Computed values

When Ba2MgCr3O9 [Fmm2] is calculated with PBE+U, the formation enthalpy is -2.38 eV atom⁻¹.
When Sr2HfSnO6 [P4/mcc] is calculated with MACE-MPA-0 (machine-learned potential), the formation enthalpy is -2.96 eV atom⁻¹.